WC gives ScAuAg (space group P4/nmm) a density of states within about 0.2 eV of the Fermi energy of 0.337 states/eV per atom.

r2SCAN gives Cd substituting for Ta (site 1 of 2) in 4Hc-TaSe2 (space group P63mc) (1 in 12) a density of states within about 0.4 eV of the Fermi energy of 0.579 states/eV per atom.